Simulation summary

When Y$_4$As$_3$Se [Pm-3m] is calculated with r2SCAN meta-GGA, the theoretical density is 5.60 g/cm3, the cohesive energy is 5.37 eV/atom and the Fermi-level density of states is 0.207 per eV per atom. When Hf$_3$CN$_2$ [Immm] is calculated with r2SCAN meta-GGA, the theoretical density is 13.38 g/cm3, the energy above the lowest-energy combination of other phases is 2 meV per atom, the cohesive energy is 7.73 eV/atom and the Fermi-level density of states is 0.25 per eV per atom. When Nb2GaGe2Si [Pmma] is calculated with r2SCAN meta-GGA, the theoretical density is 7.38 g/cm3, the energy above the lowest-energy combination of other phases is 95 meV per atom, the cohesive energy is 5.00 eV/atom and the Fermi-level density of states is 0.42 per eV per atom. We ran r²SCAN+U on W$_3$Ni$_2$O$_8$ [P6$_3$mc] and found that its theoretical density is 9.21 g/cm3 and its energy above the lowest-energy combination of other phases is 129 meV per atom. We ran r²SCAN+rVV10 on W3N4 [R-3m] and found that its theoretical density is 13.36 g/cm3, its energy above the lowest-energy combination of other phases is 342 meV per atom, its cohesive energy is 6.59 eV/atom and its Fermi-level density of states is 0.35 per eV per atom. We ran r²SCAN+rVV10 on WAlO$_4$F [C2/c] and found that its theoretical density is 5.09 g/cm3, its energy above the lowest-energy combination of other phases is 51 meV per atom and its cohesive energy is 6.32 eV/atom. Experiment gives PtAl (P213) a density of 12.8 g/cm³ (X-ray). When B20 PtAl [P213] is calculated with r2SCAN meta-GGA, the theoretical density is 12.70 g/cm3, the energy above the lowest-energy combination of other phases is -82 meV per atom, the cohesive energy is 5.75 eV/atom and the Fermi-level density of states is 0.14 per eV per atom. We ran r2SCAN meta-GGA on NiCu$_{12}$Ca$_3$O$_{16}$ [Fmm2] and found that its theoretical density is 5.85 g/cm3, its energy above the lowest-energy combination of other phases is 62 meV per atom and its cohesive energy is 4.43 eV/atom. We ran r2SCAN meta-GGA on Ni$_2$CuSe$_6$ [Pnnm] and found that its theoretical density is 6.41 g/cm3, its energy above the lowest-energy combination of other phases is 6 meV per atom, its cohesive energy is 3.41 eV/atom and its Fermi-level density of states is 0.26 per eV per atom. When CsMgSiTe3 [C2/m] is calculated with r²SCAN+rVV10, the theoretical density is 4.38 g/cm3, the energy above the lowest-energy combination of other phases is 5 meV per atom and the cohesive energy is 3.28 eV/atom. We ran r2SCAN meta-GGA on Tc$_4$ThGe$_2$ [Pnnm] and found that its theoretical density is 10.73 g/cm3, its energy above the lowest-energy combination of other phases is 62 meV per atom, its cohesive energy is 5.95 eV/atom and its Fermi-level density of states is 0.63 per eV per atom. When In$_2$LiN$_2$ [P6$_3$/mmc] is calculated with r2SCAN meta-GGA, the theoretical density is 6.16 g/cm3, the energy above the lowest-energy combination of other phases is 40 meV per atom and the cohesive energy is 3.40 eV/atom. In experiments on BaTa2O6 (hexagonal, P6/mmm), the density is 7.65 g/cm³ (experimental density). We ran r2SCAN meta-GGA on barium metatantalate [Cmcm] and found that its theoretical density is 8.03 g/cm3, its energy above the lowest-energy combination of other phases is -45 meV per atom and its cohesive energy is 7.17 eV/atom. We ran r²SCAN+rVV10 on Ba2MgHgP2F2 [P-4m2] and found that its theoretical density is 5.71 g/cm3, its energy above the lowest-energy combination of other phases is 13 meV per atom and its cohesive energy is 4.12 eV/atom. We ran r2SCAN meta-GGA on TaWCN [P3m1] and found that its theoretical density is 15.24 g/cm3, its cohesive energy is 7.75 eV/atom and its Fermi-level density of states is 0.065 per eV per atom. In experiments on WO3 (P21/c), the density is 7.16 g/cm³ (specific gravity) and the cohesive energy is 2439.8 kJ/mol, or 6.3217 eV per atom (standard enthalpy of atomisation at 298 K). When tungstic oxide [Pmn2$_1$] is calculated with r2SCAN meta-GGA, the theoretical density is 6.35 g/cm3, the energy above the lowest-energy combination of other phases is 8 meV per atom and the cohesive energy is 6.43 eV/atom.